1. spinel mercury chromium sulfide: PBEsol, harmonic, on the crystal relaxed again in that (remark: without LO-TO splitting) highest zone-center phonon frequency 377 cm-1
2. vanadium(III) oxychloride (Pmmn): B3LYP (remark: it relaxed far from the starting structure) spin moment of V 1.53 μB; vs lab value: ordered moment 1.48 μB (orthorhombic, for V, 4 K)